a rock-salt MgO(100)/cubic TbNiSb(110) junction, coincidence cell 3 was studied in r2SCAN+rVV10 with HSE06 band edges (remark: 4f levels left out), where its ΔEv (MgO relative to TbNiSb) equals -3.60 eV and its ΔEc (MgO relative to TbNiSb) equals 2.65 eV.
the h-YInO3(10-10)/cubic ScNiSb(110) interface was studied in r2SCAN+rVV10, where its ideal work of separation (W_sep) equals 1.85 J/m^2, its minimum atom–atom distance between film and substrate equals 1.93 Å and its interfacial dipole energy equals -0.799 eV.
the Ge–Al0.0625Ga0.9375As0.5P0.5 heterointerface, pseudomorphic on GaAs(110) was studied in HSE06 + spin-orbit coupling (remark: this method failed a lab check: barrier for electrons), where its ΔEc (Al0.0625Ga0.9375As0.5P0.5 relative to Ge) equals 0.200 eV.
the γ-AgI(110)/cubic GaN(110) interface was studied in r2SCAN+rVV10, where its ideal work of separation (W_sep) equals 0.681 J/m^2, its minimum atom–atom distance between film and substrate equals 2.20 Å and its interfacial dipole energy equals -0.0368 eV.
the InxGa1−xAs (x = 0.25)–GaAs1−xSbx (x = 0.125) heterointerface, pseudomorphic on GaAs(001) was studied in HSE06 + spin-orbit coupling, where its ΔEc (GaAs0.875Sb0.125 relative to In0.25Ga0.75As) equals 0.209 eV, its ΔEv (In0.25Ga0.75As relative to GaAs0.875Sb0.125) equals -0.102 eV, its computed energy gap of In0.25Ga0.75As equals 0.950 eV and its computed energy gap of GaAs0.875Sb0.125 equals 1.06 eV.
Within r2SCAN+rVV10, the hexagonal Tb(0001)/hexagonal TaS2(0001) interface is found to have an ideal work of separation (W_sep) of 3.24 J/m^2, a minimum atom–atom distance between film and substrate of 2.67 Å and a ΔΦ (Tb relative to TaS2) of -2.81 eV.
Within HSE06 + spin-orbit coupling, Ge/Si0.40625Ge0.59375 on Si(110) is found to have a ΔEc (Si0.40625Ge0.59375 relative to Ge) of -0.00749 eV, a ΔEv (Ge relative to Si0.40625Ge0.59375) of 0.450 eV, a computed energy gap of Ge of 0.173 eV and a computed energy gap of Si0.40625Ge0.59375 of 0.616 eV.
Within r2SCAN+rVV10, the β-Lu2Si2O7(110)/trigonal La2O3(0001) interface is found to have an ideal work of separation (W_sep) of 1.60 J/m^2, a minimum atom–atom distance between film and substrate of 2.11 Å and an interfacial dipole energy of 0.566 eV.
Within r2SCAN+rVV10, Cu(111) on LaAlO3(10−10) (rhombohedral perovskite structure) is found to have a vertical distance across the interface of 1.69 Å.
Within r2SCAN+rVV10, I4/mmm Gd2BiO2(001) on I-42m Cu2HgSiTe4(001) is found to have a minimum atom–atom distance between film and substrate of 3.18 Å and an interfacial dipole energy of -0.523 eV.
Within r2SCAN+rVV10, the perovskite YScO3(001)/tetragonal CuGaSe2(110) interface, coincidence cell 2 is found to have an ideal work of separation (W_sep) of 1.26 J/m^2, a minimum atom–atom distance between film and substrate of 1.87 Å and an interfacial dipole energy of -0.776 eV.
Zn(0001) on MgWO4(−111) (wolframite structure) was studied in r2SCAN+rVV10 (remark: this method failed a lab check: a work of adhesion's change between two substrates), where its separation work equals 0.400 J/m^2, its interfacial work of adhesion (bounded above by 2γ of the metal) equals 0.395 J/m^2 and its θc equals 108 degrees.
the trigonal SrZn2P2(10-11)/tetragonal Cs2HgO2(110) interface was studied in r2SCAN+rVV10, where its ideal work of separation (W_sep) equals 0.669 J/m^2, its minimum atom–atom distance between film and substrate equals 2.08 Å and its interfacial dipole energy equals 2.04 eV.
Within r2SCAN+rVV10, the tetragonal V3B2(201)/C49 ZrSi2(021) interface is found to have an ideal work of separation (W_sep) of 3.49 J/m^2, a minimum atom–atom distance between film and substrate of 2.06 Å and a ΔΦ (V3B2 relative to ZrSi2) of -0.277 eV.
the cubic RbH(100)/orthorhombic BaZnOS(010) interface was studied in r2SCAN+rVV10, where its ideal work of separation (W_sep) equals 0.349 J/m^2, its minimum atom–atom distance between film and substrate equals 2.65 Å and its interfacial dipole energy equals -1.70 eV.
Within r2SCAN+rVV10, the hexagonal Mg(0001)/trigonal TiTe2(0001) interface is found to have an ideal work of separation (W_sep) of 0.658 J/m^2, a minimum atom–atom distance between film and substrate of 2.86 Å and a ΔΦ (Mg relative to TiTe2) of -1.16 eV.